Calculated properties

With DFT-HSE06, we obtain for Si on Hf's site next to W on Hf's site in monoclinic HfO2 [P21/c] (in its lowest form at each charge) (remark: the supercell may bias an open shell's anisotropy; not checked against measurements) a dΔE_f/dε for (001) in-plane biaxial strain (positive in tension), q = +1, εF = 0 at the VBM of 166 meV/% and a strain derivative of the defect formation energy under uniaxial tension along [100], charge state +1, Fermi level at the VBM of 25 meV/%. Calculations on an O atom (neighbours Zn at 2.06 Å (which has 4 O), In at 2.17 Å (5 O), In at 2.22 Å (6 O), In at 2.33 Å (5 O); 2.49 Å from the defect) at an O vacancy (charge 0; the missing O was bonded to 3 In and 1 Zn; nearest metals In at 2.1 Å, Zn at 2.1 Å, In at 2.1 Å, In at 2.4 Å and In at 3.8 Å) in amorphous In-Zn oxide (In:Zn = 5:1) with LAK on r²SCAN geometries (remark: such values missed their lab check; a learned potential made the glass; it may ionize in a larger cell) yield a ¹⁷O quadrupolar coupling constant C_Q of 4.01 MHz and a η (EFG) of 0.20. With r²SCAN+rVV10, we obtain for one Se atom on suspended 1H-WS2 monolayer with a closest-spaced top–bottom pair of S vacancies (remark: barely checked against measurements) an adsorption energy at the most favorable site (isolated-atom reference, positive if exothermic) of 5.05 eV and an energy relative to an adatom on the pristine sheet, at its deepest site of -3.70 eV. Calculations on one impact of a neutral 75 eV Ar atom on F-passivated 2×1 Si(100) surface with each dimer atom capped by a single F (normal incidence, impact parameter 1.31 Å to Si (2.5 Å below the top) and 0.63 Å to another Si (3.9 Å below the top), slab at 0 K, depths below the host's highest atom, negative above it) with r²SCAN molecular dynamics (remark: one trajectory, not a mean) yield a kinetic energy of the target slab 0.7 fs into the simulation of 0.00 eV, a kinetic energy of the target slab 4.1 fs into the simulation of 0.00 eV, a kinetic energy of the target slab 7.5 fs into the simulation of 0.00 eV, a kinetic energy of the target slab 11 fs into the simulation of 0.04 eV, a kinetic energy of the target slab 14.4 fs into the simulation of 0.19 eV and a kinetic energy of the target slab 17.9 fs into the simulation of 0.37 eV. Calculations on a nearest-neighbor C_Al–F_O pair in alpha-Al2O3 [No. 167] (charge +1, spin 1/2, about C1 symmetry, nucleus: O with 1 C at 1.40 Å and 3 Al at 1.98 to 2.19 Å, 1.4 Å from the atom with the most spin) with PBEsol on HSE06 geometries yield a ¹⁷O hyperfine coupling (Axx + Ayy + Azz)/3 of -12.8 MHz, a ¹⁷O anisotropic hfi parameter (A∥ − a)/2 of -12.9 MHz, a ¹⁷O CQ of -8.44 MHz and a spin density integrated over the atom's Voronoi cell of 0.071 electrons. Calculations on Si diffusion along the (11-22)[1-100] symmetric tilt grain boundary in hcp Ru with DFT-PBEsol (remark: the same calculation in r2SCAN missed its lab check) yield a substitutional silicon energy relative to the most stable silicon state there of 0.00 eV, an energy of substitutional Si paired with an Ru-site vacancy, relative to the lowest-energy Si state there of 2.16 eV and a ΔE of the Si interstitial or interstitialcy vs. the most stable Si configuration there of 1.88 eV. Calculations on an O atom (bonded to 1 In and 3 Zn; 2.78 Å from the defect) at an O vacancy with one H 2.0 Å away (charge -1; as H on metal; the missing O was bonded to 1 In, 1 Ga and 1 Zn; the metals nearest to the vacant site are Zn at 1.6 Å, Ga at 1.7 Å, In at 2.3 Å, Zn at 3.4 Å and In at 3.4 Å) in amorphous phase of In-Ga-Zn-O with 5:1:6 cation stoichiometry with HSE06 on r²SCAN geometries (remark: such values missed their lab check; a learned potential made the glass; it may ionize in a larger cell; metals trap two of the electrons, and in HSE06 such forms are almost never as stable as charge +1) yield a ¹⁷O quadrupolar coupling constant C_Q of 2.06 MHz. With HISS, we obtain for a nearest-neighbor S_C–V_Si pair in 4H-SiC [No. 186] (Si_h–C_k site pair, total magnetization 1 μ_B (q = +1) and 2 μ_B (q = 0)) (remark: the spin is unsure; may be a broken-symmetry spin state; this method missed its lab check) an ε(+1/0) − Ev of 1.77 eV and an Ec − ε(+1/0) of 1.91 eV. Calculations on the second transition state in the aqueous cleavage of the Si-O bond of Si-OH at a corner of the cube Si8O12, whose other corners bear H (a cluster model of SiO2) by OH⁻ (3 further explicit waters, etchant at 1 mol/L, associative path; at this point: Si-O breaks and H transfer) with ωB97M-V/SMD//B3LYP-D4 yield a WBI of the Si–O bond to the leaving group of 0.19, an intrinsic atomic orbital partial charge on the central silicon atom of 1.91 e and a net atomic charge of the leaving O from IAO population analysis of -0.91 e. Calculations on the gas-phase protolysis Ru(C2H5)Cp(CO)2 + PH3 → Ru(PH2)Cp(CO)2 + C2H6 with PBE0-D3(BJ)//ωB97X-D3(BJ) (remark: the same calculation in ωB97M-V missed its lab check on activation energies; part of the path wasn't followed, so the barrier may be higher) yield a 298 K activation enthalpy for the singlet channel measured from the separated-reactant asymptote of 171.5 kJ/mol. Calculations on the reaction MoO2(acac)2* → MoO(acac)2* + O* on Mo(321) (acac: acetylacetonate) with optB88-vdW//rev-vdW-DF2 (remark: the same calculation in rev-vdW-DF2 missed its lab check; the barrier may be far too high, as the path may not begin at the reactant's lowest pose) yield an activation energy from the adsorbed reactant of 0.64 eV and an apparent activation barrier, referenced to the gas-phase reactant of -6.33 eV. Calculations on a nearest-neighbor Be_C–V_C pair in diamond (C) (μ_tot(q = +1) = 1 μB, μ_tot(q = 0) = 0 μB) with DFT-HSE06 yield a ΔQ (+1/0) of 0.57 amu^½ Å and a maximum displacement of any atom between the q = +1 and q = 0 geometries of 0.11 Å. Calculations on cleavage fracture along a (111) sheet of H_i defects in Rh [No. 225] (H areal density 15.99 nm⁻², i.e. 1 per 2D primitive cell, uncharged cell, interlayer spacing 2.19 Å at the cut) with PBEsol on rescaled r²SCAN geometries (remark: not checked against measurements) yield a change in unrelaxed cleavage energy per H atom with respect to the pristine crystal of -0.57 eV, a rigid-block cohesive strength estimated at the separation of maximum traction in r2SCAN of 29.0 GPa and a relative change in maximum cleavage stress with respect to the pristine crystal, estimated at the separation where the r²SCAN traction peaks of -23.1 %. With a mean-field microkinetic model on r²SCAN+rVV10//rev-vdW-DF2 (worse than guessing on published processes), we obtain for thermal ALD of ScSi on Sc/Si-terminated ScSi(010) (axes c < a < b) from Sc(Me-amd)Cp2, then Si2Cl6, then H2 (doses: 10 Pa for 2 s then 100 Pa for 10 s then 100 Pa for 10 s, with 5 s purges, Me-amd: N,N'-dimethylacetamidinate) (remark: this model missed its lab check; the model has no silicide that is richer in Si; the precursor already loosens a ligand as it lands; the model has no sink for the precursor's carbon, so any that stays limits growth; some by-products' volatility is assumed; saturation is unsure, as dense layers rebuild the surface; no growth of ScSi, with solid SiC favoured; that may be false, as this functional puts deposition too far uphill) a net Sc loading per cycle at T = 100 °C of 0.00 atoms/nm², a net Sc loading per cycle at T = 200 °C of 0.00 atoms/nm², a net Sc loading per cycle at T = 300 °C of 0.00 atoms/nm² and a net Sc loading per cycle at T = 400 °C of 0.00 atoms/nm². Calculations on the surface reaction cyclo[CH(SiI3)CHCHCHCH]* -> cyclo[CH(SiI2)CHCHCHCH]* + I* on Si-terminated ZrSi2(021) (cell setting with c < a < b) with harmonic transition-state theory on RPBE//rev-vdW-DF2 yield a base-10 logarithm of the forward reaction rate constant in s⁻¹ at 200 °C of 6.1, a base-10 logarithm of the forward reaction rate constant in s⁻¹ at 300 °C of 7.3, a base-10 logarithm of the forward reaction rate constant in s⁻¹ at 400 °C of 8.1, a lg(k_rev/s⁻¹) at 300 °C, site-normalised, unit coverages of 2.2 and a log10 of the probability of reaction per surface impingement from the gas at 300 °C of -13.3. Calculations on an O atom (bonded to 2 Ga and 1 Zn; 2.57 Å from the defect) at an O vacancy with one H 2.5 Å away (charge -1; as H on metal; the missing O was bonded to 1 Ga and 2 Zn; the metals nearest to the vacant site are Zn at 1.3 Å, Ga at 1.7 Å, Ga at 2.8 Å, Zn at 2.9 Å and Zn at 3.4 Å) in amorphous phase of In-Ga-Zn-O with 1:3:6 cation stoichiometry with LAK on r²SCAN geometries (remark: such values missed their lab check; a learned potential made the glass; metals trap two of the electrons, and in HSE06 such forms are almost never as stable as charge +1) yield a ¹⁷O quadrupolar coupling constant C_Q of 4.91 MHz.